Sr4Ag in Fdd2, (010) surface, 11.3 Å film by MS-PBEl → D(E) averaged from about 0.2 eV below to about 0.2 eV above E$_F$ 0.986 states/eV per atom
CaTaIr in P4/nmm, (101) surface, 11.2 Å film by optPBE-vdW → D(E) averaged from about 0.2 eV below to about 0.2 eV above E$_F$ 0.948 states/eV per atom